First-principles data

| compound | case | functional | remark | result |
|---|---|---|---|---|
| surface-hydroxylated α-Al$_{2}$O$_{3}$(0001) with bridge-bonded OH at an areal density of 15.3 nm⁻² | band of the O-H stretch of OH bonded to two Al (the lower in wavenumber of 2 such; 2 modes per cell) at the reacting site before the step O-H* + HfCl4 → O-HfCl3* + HCl, 1.4 nm² cell | r2SCAN+rVV10 | such values missed their lab check in r2SCAN+rVV10 | intensity-weighted ⟨ν̃_harm⟩ 3806 cm⁻¹; anharmonic vibrational frequency in the Morse approximation 3619 cm⁻¹; harmonic wavenumber after deuteration (H → D) 2769 cm⁻¹ |
| isolated Cu adatom on a pseudomorphic Re monolayer on Ru(0001) | - | DFT-PBEsol | the same calculation in r2SCAN+rVV10 missed its lab check on metal adatoms; the added element's arrangement is assumed | adatom adsorption energy E$_{ads}$ (gas-phase atom as zero, negative if bound) -3.847 eV |